When face-centered cubic palladium is calculated with DFT (PBE), the direction-averaged ωp is 7.039 eV and the ⟨ρλ⟩ (orientational average) is 4.342 10⁻¹⁶ Ω m². When Pd (Fm-3m) is measured, the plasma energy is 5.5 eV.

We ran rev-vdW-DF2 on a nanosheet of cadmium dichloride (180°-twisted bilayer, Cl-on-Cd stacking) and found that its ionization energy is 8.11 eV.